RPBE//rev-vdW-DF2 run on hydrogen abstraction from HCOOH* by acac*, yielding HCOO* and Hacac*, on Ru(10-15), Hacac: acetylacetone (enol), acac: acetylacetonate (remark: the barrier may be too low, as DFT didn't follow the whole path) finished: activation energy E_a (reference: reactants adsorbed separately) = 0.61 eV
rev-vdW-DF2 run on *CH3C(O)2CHC(CH3)O + *O → *CH3C(O)2CHC(CH2)O + *OH on Mo(111) (remark: this method missed its lab check) finished: activation energy E_a (reference: reactants adsorbed separately) = 0.57 eV